Aurivillius-phase SrBi2Ta2O9 (Cmc21, orthorhombic), Sr-site Ca (Ca_Sr); r²SCAN; Q_Bader(Ca), q = 0: 1.63 e
(111) CaF2 surface, top Ca atom (originally bonded to 7 F) carrying 1 Br (the surface has 1 F fewer), lateral cell area of 1.52 nm²; r2SCAN+rVV10; Bader net atomic charge (NAC) of Ca: 1.68 e; outward movement of the Ca atom: 0.01 Å; shortest Ca–surface bond length: 2.30 Å; remaining surface coordination of the Ca atom, ligands excluded: 6
monoclinic HfO2, Hf-site Ca (Ca_Hf); r²SCAN; Q_Bader(Ca), q = 0: 1.57 e; Q_Bader(Ca), q = -2: 1.56 e